{"compound": "LaN2", "space_group": "I4/mmm", "method": "MACE-MPA-0 (machine-learned potential)", "E_form [eV per atom]": -0.93}
{"compound": "HfSiO4", "space_group": "I41/amd", "system": "at 10 GPa", "method": "r2SCAN meta-GGA", "volumetric strain [%]": -3.705}